First-principles data

At the rev-vdW-DF2 level, the reaction RhCp(CO)2* → Rh(CO)2* + (Cp)* on Rh(211) precovered with 11.2 H per nm² (1.78 nm² cell) (remark: this method missed its lab check on clean surfaces' barriers; only an estimate, as no saddle converged; the clean surface's value is doubtful) shows a coverage-induced shift of the transition-state energy from its clean-surface value, both relative to the gas phase of 1.47 eV. At the RPBE//rev-vdW-DF2 level, the reaction Ir(C2H4)2(acac)* → Ir(C2H4)(acac)* + C2H4* on Ir(111) precovered with 5.6 NH per nm² (1.61 nm² cell, acac: acetylacetonate) (remark: the layer has a lower arrangement that the search missed; the layer rearranges into a higher form than its reference, and a lower one may exist; the search may have missed a lower arrangement of the layer; the clean surface's value is doubtful; it binds differently on the clean surface) shows a coverage-induced shift of the transition-state energy from its clean-surface value, both relative to the gas phase of 1.79 eV. At the RPBE//rev-vdW-DF2 level, H abstraction from CH3CH(CH3)OH* to give CH3CH(CH2)OH* and H* on Mo(110) bearing 1.7 PhEt per nm² (1.75 nm² cell, PhEt: ethylbenzene) (remark: the search may have missed a lower arrangement of the layer; the clean surface's cell may differ in width) shows a coverage-induced shift of the transition-state energy from its clean-surface value, both relative to the gas phase of 0.30 eV. At the r²SCAN+rVV10//rev-vdW-DF2 level, the reaction Al(N(CH3)2)3* → Al(N(CH3)2)2* + N(CH3)2* on Al-terminated RuAl(100) precovered with 2.5 (Cp) per nm² (1.61 nm² cell) (remark: the same calculation in rev-vdW-DF2 missed its lab check on clean surfaces' barriers; it binds differently on the clean surface) shows a coverage-induced shift of the transition-state energy from its clean-surface value, both relative to the gas phase of 2.20 eV. According to optB88-vdW//rev-vdW-DF2, HCOOH(ads) → CHOH(ads) + O(ads) on Ru(10-15) with 1.2 nm⁻² of preadsorbed 2,3-dimethylbutadiene (1.69 nm² cell, dmbd: 2,3-dimethylbutadiene) (remark: the same calculation in rev-vdW-DF2 missed its lab check on clean surfaces' barriers; the clean surface was searched harder than the layer; the clean surface's cell may differ in width) has a coverage-induced shift of the transition-state energy from its clean-surface value, both relative to the gas phase of -0.07 eV. At the optB88-vdW//rev-vdW-DF2 level, the reaction SiH3N(CH3)2* → N(CH3)2* + SiH3* on Si-terminated tetragonal MoSi2(112) precovered with 4.0 N(CH3)2 per nm² (supercell area of 1.24 nm²) (remark: the same calculation in rev-vdW-DF2 missed its lab check on clean surfaces' barriers; the surface itself rearranges; DFT didn't follow the whole path; it binds differently on the clean surface) shows a coverage-induced shift of the transition-state energy from its clean-surface value, both relative to the gas phase of 2.17 eV. At the RPBE//rev-vdW-DF2 level, the reaction Si2H6* → 2 SiH3* on Ni-terminated δ-Ni2Si(100) (axes b < a < c) precovered with 2.9 CH2CHCH2 per nm² (supercell area of 1.05 nm²) (remark: the layer rearranges into a higher form than its reference, and a lower one may exist; the clean surface was searched harder than the layer; only an estimate, as no saddle converged) shows a coverage-induced shift of the transition-state energy from its clean-surface value, both relative to the gas phase of 1.52 eV.